Computed values

Calculations on FrPaTe<sub>3</sub> (#221) with r²SCAN+rVV10 yield a mean Bader charge (Fr) of 0.80 e, a mean Bader charge (Pa) of 1.91 e and a mean Bader charge (Te) of -0.90 e.
Calculations on Ho<sub>4</sub>Ni<sub>10</sub>Ga<sub>21</sub> (#12) with r2SCAN yield a mean Bader charge (Ho) of 1.52 e, a mean Bader charge (Ni) of -0.65 e and a mean Bader charge (Ga) of 0.02 e.